Simulation summary

With r²SCAN, we obtain for an In₂PtIrMg₄(112̄0) slab in P6̄m2 (film thickness 9.2 Å) a workfunction of 4.24 eV. Calculations on Mn₂SrF₆ in P3̄1m with GGA-PBEsol yield a bulk modulus of 66 GPa. Calculations on a neutral missing In atom (v_In) (next to 4 P) in GaIn₃P₂Sb₂ in R3m (32-atom supercell, elemental reference states) with AM05 (remark: doubtful: it includes the strain energy of another functional's geometry) yield a defect formation energy of 3.50 eV. Calculations on Zn₄Rh₄Mg₃Li in Cm with HSE yield a density of electronic states g(E) within roughly 0.4 eV on either side of the Fermi level of 0.249 states/eV per atom. With OFR2, we obtain for a neutral native Si interstitial (Siᵢ) in PtY₃Mg₃Si₂ in P6̄2m (27-atom supercell, elemental reference states) (remark: doubtful: it includes the strain energy of another functional's geometry) a defect formation energy of 1.93 eV. With PBEsol+DMFT, we obtain for Mn3Fe5 in R-3m (remark: not the ground state) a largest persistent d-electron local moment in the paramagnet of 0.643 Bohr magnetons, a largest instantaneous d-shell moment m_inst of 2.092 Bohr magnetons and a mass enhancement factor of 1.843. Calculations on La substituting for Y (La_Y) in FeYC in P4₂/mmc (1 in every 8 substituted) with r2SCAN+rVV10 yield a density of electronic states g(E) within roughly 0.4 eV on either side of the Fermi level of 0.645 states/eV per atom, an electron spin polarization in an energy window around EF of -44.87 %, a net spin magnetic moment per cell of 13.18 Bohr magnetons and a maximum local spin moment of 1.933 Bohr magnetons. Calculations on a neutral missing C atom (v_C) (next to 1 C) in disilicon carbide in P2/m (24-atom simulation cell) with GGA-PBEsol yield a density of electronic states g(E) within roughly 0.4 eV on either side of the Fermi level of 0.209 states/eV per atom.